Simulation summary

Formula  Space group  Case  Theory  Lattice constant a [Å]  Lattice constant c [Å]  Mean distance from the doped site to its 3 nearest neighbours [Å]  Change in volume per atom [%]
TaSnS2Se2  P3m1  Cl substituting for Se (next to 3 Ta), 5.56% Cl  PBE+D3(BJ)  3.586  11.91  2.763  0.966